First-principles data

When ordered Rb0.5Li0.5Cl in Cmcm is calculated with GW (G0W0@r²SCAN), the calculated widest gap near the Fermi level is 8.130 eV and the calculated gap between filled and empty levels is 8.130 eV.
We ran r2SCAN meta-GGA on NaBC in P6_3/mmc and found that its calculated widest gap near the Fermi level is 1.341 eV and its calculated gap between filled and empty levels is 1.341 eV.